DFT results

Within HSE06 (partly with r²SCAN force constants) + T-matrix and Boltzmann transport, the point defect As_O in wurtzite zinc oxide in P6_3mc, #186 (neutral, 1 unpaired electron, 1e20 defects/cm³, averaged over directions) (remark: the same calculation in r2SCAN missed its lab check; leaves out scattering by the defect's spin or reorientation) is found to have a lattice thermal conductivity at 300 K with defect scattering from the mass difference only of 47.3 W/mK and a lattice thermal conductivity at 300 K with defect scattering from force-constant changes only of 26.5 W/mK.

Within PBEsol (partly with r²SCAN force constants) + T-matrix and Boltzmann transport, the point defect Co_Ga in wurtzite gallium nitride (charge -1, 3 unpaired electrons, no free-carrier scattering, 1e20 defects/cm³, averaged over directions) (remark: the same calculation in r2SCAN missed its lab check on dopants that give free carriers; leaves out scattering by the defect's spin or reorientation) is found to have a lattice thermal conductivity at 300 K with defect scattering from the mass difference only of 214 W/mK.